Compound & Case & Method & Remark & Result \\
\hline
amorphous Ga-Zn oxide (Ga:Zn = 1:2) & Zn atom (bonded to 4 O at 1.96 to 2.16 Å), defect-free, quenched sample 4 & HSE06 on r2SCAN geometries & such values missed their lab check; a learned potential made the glass & ⁶⁷Zn C_Q 31.8 MHz \\
amorphous Ga-Zn-O with Ga:Zn = 1:1 & Zn atom (bonded to 4 O at 1.93 to 2.03 Å) (the lower in coupling of 2 such), quenched, defect-free, sample ID 4 & DFT-r2SCAN & such values missed their lab check; a learned potential made the glass; the sign means little, as η is near 1 & ⁶⁷Zn C_Q 15.6 MHz; η (EFG) 0.91 \\
amorphous In-Zn-O with In:Zn = 1:5 & Zn atom (bonded to 4 O at 1.93 to 2.11 Å), quenched, defect-free, sample ID 5 & HSE06 on r2SCAN geometries & such values missed their lab check; a learned potential made the glass & ⁶⁷Zn C_Q 22.0 MHz \\
amorphous In-Zn oxide (In:Zn = 1:2) & Zn atom (bonded to 4 O; to 5 O without the defect; 3.90 Å from the defect) at interstitial H (charge -1; as H on metal; nearest metals Zn at 1.6 Å, Zn at 1.8 Å, Zn at 2.5 Å, In at 2.9 Å and Zn at 3.3 Å) & DFT-r2SCAN & such values missed their lab check; a learned potential made the glass; usually not the lowest form at this charge & ⁶⁷Zn C_Q 18.2 MHz; η (EFG) 0.61 \\